Crystal, Case, Functional, Remark, Result
surface reaction Ru(CH2CHCH2)(ads) + O(ads) → Ru(CH2CCH2)(ads) + OH(ads) on Ru(0001), -, harmonic transition-state theory on r2SCAN+rVV10//rev-vdW-DF2, the same calculation in rev-vdW-DF2 missed its lab check on barriers, "log10 of the forward rate constant in s⁻¹ (200 °C, per site at unit coverages) -6.5; log10 of the forward rate constant in s⁻¹ (300 °C, per site at unit coverages) -3.3; log10 of the forward rate constant in s⁻¹ (400 °C, per site at unit coverages) -0.9; log10 of the backward rate constant in s⁻¹ (300 °C, per site at unit coverages) 1.8"
the reaction RhH(PF3)4* → RhH(PF3)3* + PF3* on Rh(111), -, harmonic transition-state theory on optB88-vdW//rev-vdW-DF2, "the same calculation in rev-vdW-DF2 missed its lab check on barriers; an adsorbed state has a lower form, perhaps behind a barrier; no saddle was found on the path", log10 of the forward rate constant in s⁻¹ (200 °C) 13.0; log10 of the forward rate constant in s⁻¹ (300 °C) 13.1; log10 of the forward rate constant in s⁻¹ (400 °C) 13.1
the reaction Ir(cod)* → Ir* + cod* on Si-terminated IrSi(011) (axes b < a < c), "cod: 1,5-cyclooctadiene", harmonic transition-state theory on r2SCAN+rVV10//rev-vdW-DF2, "the same calculation in rev-vdW-DF2 missed its lab check on barriers; only an estimate, as no saddle converged", "log10 of the forward rate constant in s⁻¹ (200 °C) -17.0; log10 of the forward rate constant in s⁻¹ (300 °C) -11.5; log10 of the forward rate constant in s⁻¹ (400 °C) -7.6; log10 of the backward rate constant in s⁻¹ (300 °C, per site at unit coverages) 1.6"
reaction Si2H6* → 2 SiH3* on Si-terminated tetragonal MoSi2(112) precovered with 12.1 O per nm², surface cell area 1.24 nm², harmonic transition-state theory on rev-vdW-DF2, "this method missed its lab check on clean surfaces' barriers; the surface itself rearranges; the layer has a lower arrangement that the search missed; the layer rearranges into a lower form than its reference; may include a further rebuilding of the surface; only an estimate, as no saddle converged", "log10 of the forward rate constant in s⁻¹ (200 °C) -10.3; log10 of the forward rate constant in s⁻¹ (300 °C) -6.5; log10 of the forward rate constant in s⁻¹ (400 °C) -3.8; log10 of the backward rate constant in s⁻¹ (300 °C, per site at unit coverages) -3.0"
"Si-transfer step from adsorbed SiOH to the W(110) surface, SiOH* → OH* + Si*", -, harmonic transition-state theory on optB88-vdW//rev-vdW-DF2, the same calculation in rev-vdW-DF2 missed its lab check on barriers, "log10 of the forward rate constant in s⁻¹ (200 °C) 4.0; log10 of the forward rate constant in s⁻¹ (300 °C) 5.4; log10 of the forward rate constant in s⁻¹ (400 °C) 6.4; log10 of the backward rate constant in s⁻¹ (300 °C, per site at unit coverages) 5.0"
breakdown of CH3C already adsorbed on iridium (211) into CH3* and adsorbed C, -, harmonic transition-state theory on optB88-vdW//rev-vdW-DF2, the same calculation in rev-vdW-DF2 missed its lab check on barriers, "log10 of the forward rate constant in s⁻¹ (200 °C) -2.5; log10 of the forward rate constant in s⁻¹ (300 °C) 0.3; log10 of the forward rate constant in s⁻¹ (400 °C) 2.3; log10 of the backward rate constant in s⁻¹ (300 °C, per site at unit coverages) 2.7"
cleavage of CH3C* into CH3* and a carbon adatom on the Si/Ti-terminated (131) facet of C54-phase TiSi2 (axis convention a < b < c), -, harmonic transition-state theory on RPBE//rev-vdW-DF2, the surface itself rearranges, "log10 of the forward rate constant in s⁻¹ (200 °C) -1.9; log10 of the forward rate constant in s⁻¹ (300 °C) 0.8; log10 of the forward rate constant in s⁻¹ (400 °C) 2.8; log10 of the backward rate constant in s⁻¹ (300 °C, per site at unit coverages) 5.8"
reaction cyclo[C(CH3)CH2CH2CHCH]* → MeCpH* + H* on Pt(111), MeCpH: 1-methylcyclopentadiene, harmonic transition-state theory on rev-vdW-DF2, this method missed its lab check on barriers, "log10 of the forward rate constant in s⁻¹ (200 °C) 7.0; log10 of the forward rate constant in s⁻¹ (300 °C) 8.1; log10 of the forward rate constant in s⁻¹ (400 °C) 8.8; log10 of the backward rate constant in s⁻¹ (300 °C, per site at unit coverages) 4.6"
the reaction Mo((CH3)3CN)(N(CH3)2)* → Mo(N(CH3)2)* + (CH3)3CN* on Si-terminated Mo5Si3(110), -, harmonic transition-state theory on optB88-vdW//rev-vdW-DF2, the same calculation in rev-vdW-DF2 missed its lab check on barriers; a ligand is bound by another atom than usual; no saddle was found on the path, log10 of the forward rate constant in s⁻¹ (200 °C) 11.3; log10 of the forward rate constant in s⁻¹ (300 °C) 12.1; log10 of the forward rate constant in s⁻¹ (400 °C) 12.7
Mo(HCl)(NH)Cl2* dissociation to Mo(NH)Cl2* + HCl* on β-Mo2N(001) (Mo/N termination), -, harmonic transition-state theory on r2SCAN+rVV10//rev-vdW-DF2, the same calculation in rev-vdW-DF2 missed its lab check on barriers, "log10 of the forward rate constant in s⁻¹ (200 °C) 9.6; log10 of the forward rate constant in s⁻¹ (300 °C) 10.3; log10 of the forward rate constant in s⁻¹ (400 °C) 10.8; log10 of the backward rate constant in s⁻¹ (300 °C, per site at unit coverages) 8.4"
"CH2C(a) → CH2(a) + C(a), CoSi(100), Co/Si termination", -, harmonic transition-state theory on r2SCAN+rVV10//rev-vdW-DF2, the same calculation in rev-vdW-DF2 missed its lab check on barriers; the slab's lower magnetic state isn't used, log10 of the forward rate constant in s⁻¹ (200 °C) -6.7; log10 of the forward rate constant in s⁻¹ (300 °C) -3.2; log10 of the forward rate constant in s⁻¹ (400 °C) -0.8
the reaction C2H5* → CH3CH* + H* on Si-terminated tetragonal WSi2(112), -, harmonic transition-state theory on RPBE//rev-vdW-DF2, "the barrier may be too low, as DFT didn't follow the whole path", log10 of the forward rate constant in s⁻¹ (200 °C) -5.4; log10 of the forward rate constant in s⁻¹ (300 °C) -2.3; log10 of the forward rate constant in s⁻¹ (400 °C) -0.1
"H-transfer step from adsorbed CH2C(C)CH2 to the Mo(111) surface, CH2C(C)CH2* → CH2C(C)CH* + H*", -, harmonic transition-state theory on optB88-vdW//rev-vdW-DF2, the same calculation in rev-vdW-DF2 missed its lab check on barriers, "log10 of the forward rate constant in s⁻¹ (200 °C) 8.6; log10 of the forward rate constant in s⁻¹ (300 °C) 9.4; log10 of the forward rate constant in s⁻¹ (400 °C) 10.0; log10 of the backward rate constant in s⁻¹ (300 °C, per site at unit coverages) 5.0"
reaction ring-C6* → chain-C6* on Si-terminated PtSi(011) (axes b < a < c), "chain-C6: a chain of bare carbon atoms, ring-C6: a ring of bare carbon atoms", harmonic transition-state theory on rev-vdW-DF2, this method missed its lab check on barriers; the surface itself rearranges, log10 of the forward rate constant in s⁻¹ (200 °C) 8.9; log10 of the forward rate constant in s⁻¹ (300 °C) 9.6; log10 of the forward rate constant in s⁻¹ (400 °C) 10.1; log10 of the backward rate constant in s⁻¹ (300 °C) -0.6
the reaction Al(C2H5)3Cl* + TiCl3* → Al(C2H5)2Cl* + Ti(C2H5)Cl3* on Al-terminated Al3Ti(110), -, harmonic transition-state theory on rev-vdW-DF2, this method missed its lab check on barriers, "log10 of the forward rate constant in s⁻¹ (200 °C, per site at unit coverages) 8.2; log10 of the forward rate constant in s⁻¹ (300 °C, per site at unit coverages) 8.8; log10 of the forward rate constant in s⁻¹ (400 °C, per site at unit coverages) 9.2; log10 of the backward rate constant in s⁻¹ (300 °C, per site at unit coverages) 4.2"
reaction SiCl2OCH(CH2N(CH3)2)(CH3)* → dmap* + SiCl2* on Ni/Si-terminated NiSi(010) (axes b < a < c), dmap: 1-dimethylamino-2-propoxide, harmonic transition-state theory on rev-vdW-DF2, this method missed its lab check on barriers; the surface itself rearranges, log10 of the forward rate constant in s⁻¹ (200 °C) 7.2; log10 of the forward rate constant in s⁻¹ (300 °C) 8.3; log10 of the forward rate constant in s⁻¹ (400 °C) 9.1
CHNH(ads) → CH(ads) + NH(ads) on TaSi2(10-12) with Si termination, -, harmonic transition-state theory on RPBE//rev-vdW-DF2, -, log10 of the forward rate constant in s⁻¹ (200 °C) 7.9; log10 of the forward rate constant in s⁻¹ (300 °C) 8.8; log10 of the forward rate constant in s⁻¹ (400 °C) 9.5
cyclo[CH2CH2CH2CH2CH](ads) → cyclo[CH2CH2CH2CHCH](ads) + H(ads) on the mixed Ru/Si-terminated (110) surface of CsCl-structured RuSi, -, harmonic transition-state theory on rev-vdW-DF2, this method missed its lab check on barriers, "log10 of the forward rate constant in s⁻¹ (200 °C) 8.1; log10 of the forward rate constant in s⁻¹ (300 °C) 9.0; log10 of the forward rate constant in s⁻¹ (400 °C) 9.6; log10 of the backward rate constant in s⁻¹ (300 °C, per site at unit coverages) 6.0"
cyclo[CH(SiCl3)CHCHCHCH](ads) → C5H5(ads) + SiCl3(ads) over Si-terminated NiSi2 (111), -, harmonic transition-state theory on r2SCAN+rVV10//rev-vdW-DF2, the same calculation in rev-vdW-DF2 missed its lab check on barriers, "log10 of the forward rate constant in s⁻¹ (200 °C) -3.1; log10 of the forward rate constant in s⁻¹ (300 °C) -0.2; log10 of the forward rate constant in s⁻¹ (400 °C) 1.9; log10 of the backward rate constant in s⁻¹ (300 °C, per site at unit coverages) -2.7; log10 of the reaction probability per collision from the gas (300 °C) -5.3"
dissociation of adsorbed Al(CH3)2ClI into adsorbed Al(CH3)2I and Cl on the Al/Sc-terminated Al3Sc(111) surface, -, harmonic transition-state theory on rev-vdW-DF2, this method missed its lab check on barriers, "log10 of the forward rate constant in s⁻¹ (200 °C) 9.1; log10 of the forward rate constant in s⁻¹ (300 °C) 9.6; log10 of the forward rate constant in s⁻¹ (400 °C) 10.0; log10 of the backward rate constant in s⁻¹ (300 °C, per site at unit coverages) 8.0"
reaction Ni(CH2CHCH2)(Cp)* → Ni(cyclo[CCHCHCHCH])(CH2CHCH2)* + H* on Al/Ni-terminated NiAl(110) precovered with 12.8 Al per nm², surface cell area 0.94 nm², harmonic transition-state theory on RPBE//rev-vdW-DF2, -, log10 of the forward rate constant in s⁻¹ (200 °C) 3.1; log10 of the forward rate constant in s⁻¹ (300 °C) 4.8; log10 of the forward rate constant in s⁻¹ (400 °C) 6.0; log10 of the reaction probability per collision from the gas (300 °C) -13.3
dissociation of adsorbed CH3F into adsorbed CH3 and F on the N/Ti-terminated TiN(100) surface, -, harmonic transition-state theory on optB88-vdW//rev-vdW-DF2, the same calculation in rev-vdW-DF2 missed its lab check on barriers, "log10 of the forward rate constant in s⁻¹ (200 °C) 7.5; log10 of the forward rate constant in s⁻¹ (300 °C) 8.5; log10 of the forward rate constant in s⁻¹ (400 °C) 9.2; log10 of the backward rate constant in s⁻¹ (300 °C, per site at unit coverages) -8.4; log10 of the reaction probability per collision from the gas (300 °C) -2.8"
CHCN(a) → CH(a) + CN(a) on the copper (111) surface, -, harmonic transition-state theory on optB88-vdW//rev-vdW-DF2, the same calculation in rev-vdW-DF2 missed its lab check on barriers, "log10 of the forward rate constant in s⁻¹ (200 °C) -1.9; log10 of the forward rate constant in s⁻¹ (300 °C) 0.8; log10 of the forward rate constant in s⁻¹ (400 °C) 2.7; log10 of the backward rate constant in s⁻¹ (300 °C, per site at unit coverages) 4.9"
MeC(NMe)2* + HCOOH* → MeC(NMe)(NHMe)* + HCOO* on Ni(111), "HMe-amd: N,N'-dimethylacetamidine, Me-amd: N,N'-dimethylacetamidinate", harmonic transition-state theory on RPBE//rev-vdW-DF2, -, "log10 of the forward rate constant in s⁻¹ (200 °C, per site at unit coverages) 4.1; log10 of the forward rate constant in s⁻¹ (300 °C, per site at unit coverages) 5.4; log10 of the forward rate constant in s⁻¹ (400 °C, per site at unit coverages) 6.3; log10 of the backward rate constant in s⁻¹ (300 °C, per site at unit coverages) 7.3"
reaction (EtCp)* → cyclo[C(CHCH3)CHCHCHCH]* + H* on Al/Ir-terminated IrAl(110), -, harmonic transition-state theory on RPBE//rev-vdW-DF2, -, "log10 of the forward rate constant in s⁻¹ (200 °C) 9.8; log10 of the forward rate constant in s⁻¹ (300 °C) 10.3; log10 of the forward rate constant in s⁻¹ (400 °C) 10.6; log10 of the backward rate constant in s⁻¹ (300 °C, per site at unit coverages) 6.7"
SiHCH2CHCH2(ads) → CH2CHCH2(ads) + SiH(ads) on CoSi2(111) with Si termination, -, harmonic transition-state theory on optB88-vdW//rev-vdW-DF2, the same calculation in rev-vdW-DF2 missed its lab check on barriers, "log10 of the forward rate constant in s⁻¹ (200 °C) 5.5; log10 of the forward rate constant in s⁻¹ (300 °C) 7.0; log10 of the forward rate constant in s⁻¹ (400 °C) 8.1; log10 of the backward rate constant in s⁻¹ (300 °C, per site at unit coverages) 7.9"
the reaction Rh(CH3C(O)CC(CH3)O)(acac)* → Rh(acac)* + CH3C(O)CC(CH3)O* on Al/Rh-terminated RhAl(110), acac: acetylacetonate, harmonic transition-state theory on rev-vdW-DF2, "this method missed its lab check on barriers; the barrier may be too low, as DFT didn't follow the whole path", "log10 of the forward rate constant in s⁻¹ (200 °C) 7.8; log10 of the forward rate constant in s⁻¹ (300 °C) 8.8; log10 of the forward rate constant in s⁻¹ (400 °C) 9.5; log10 of the backward rate constant in s⁻¹ (300 °C, per site at unit coverages) 5.5"
dissociation of adsorbed HCO into CH* and O* on Al-terminated RuAl(100), -, harmonic transition-state theory on RPBE//rev-vdW-DF2, -, "log10 of the forward rate constant in s⁻¹ (200 °C) 8.5; log10 of the forward rate constant in s⁻¹ (300 °C) 9.3; log10 of the forward rate constant in s⁻¹ (400 °C) 9.9; log10 of the backward rate constant in s⁻¹ (300 °C, per site at unit coverages) 3.0"
CH3CH(ads) → CH3(ads) + CH(ads) on Mo3Si(110) with Si termination, -, harmonic transition-state theory on rev-vdW-DF2, this method missed its lab check on barriers, "log10 of the forward rate constant in s⁻¹ (200 °C) -0.7; log10 of the forward rate constant in s⁻¹ (300 °C) 1.7; log10 of the forward rate constant in s⁻¹ (400 °C) 3.3; log10 of the backward rate constant in s⁻¹ (300 °C, per site at unit coverages) -0.2"
the reaction CCCCC* → CCCC* + C* on Al/Co-terminated CoAl(110), -, harmonic transition-state theory on rev-vdW-DF2, this method missed its lab check on barriers, "log10 of the forward rate constant in s⁻¹ (200 °C) -2.1; log10 of the forward rate constant in s⁻¹ (300 °C) 0.5; log10 of the forward rate constant in s⁻¹ (400 °C) 2.4; log10 of the backward rate constant in s⁻¹ (300 °C, per site at unit coverages) -0.9"
the reaction SiCl4* → SiCl3* + Cl* on Co(0001), -, harmonic transition-state theory on r2SCAN+rVV10//rev-vdW-DF2, the same calculation in rev-vdW-DF2 missed its lab check on barriers; DFT didn't follow the whole path, "log10 of the forward rate constant in s⁻¹ (200 °C) 8.2; log10 of the forward rate constant in s⁻¹ (300 °C) 9.0; log10 of the forward rate constant in s⁻¹ (400 °C) 9.6; log10 of the backward rate constant in s⁻¹ (300 °C, per site at unit coverages) -7.8; log10 of the reaction probability per collision from the gas (300 °C) -2.2"
conversion of adsorbed Ta(CH3)3Cl2 and adsorbed AlI2 into adsorbed Ta(CH3)3Cl and adsorbed AlClI2 on Al-terminated Al3Ta(110), -, harmonic transition-state theory on r2SCAN+rVV10//rev-vdW-DF2, "the same calculation in rev-vdW-DF2 missed its lab check on barriers; an adsorbed state has a lower form, perhaps behind a barrier; only an estimate, as no saddle converged", "log10 of the forward rate constant in s⁻¹ (200 °C, per site at unit coverages) 10.0; log10 of the forward rate constant in s⁻¹ (300 °C, per site at unit coverages) 10.6; log10 of the forward rate constant in s⁻¹ (400 °C, per site at unit coverages) 10.9"